Calculated properties

- an extra Ti atom in amorphous Al3O3N, mean over cells' lowest sites: DD-PBE0 on r2SCAN geometries (remark: not checked against measurements; a learned potential made the glass) transition level above valence band (+4/+3) 2.77 eV, transition level above valence band (+3/+2) 3.30 eV, transition level above valence band (+2/+1) 4.12 eV, transition level above valence band (+1/0) 4.43 eV
- hydroxylated m-HfO2(-111) with terminal and bridging OH coverages of 2.3 and 2.3 nm⁻², surface Hf atom (bonded to 6 O, and to C and Zn of the adsorbate; 1.6 Å below the adsorbate-free surface's top heavy atom) beside intact adsorbed ZnMe2, surface coverage 0.76 nm⁻²: r2SCAN ΔSCF on r2SCAN+rVV10 geometries (remark: its lab check passed, but had no case like this; its calibration, in a metal, may not carry over; less sure for a transition metal in a compound) core-level Hf 4f7/2 binding energy (from the vacuum level of the adsorbate-free surface, calibrated to one measured line) 21.51 eV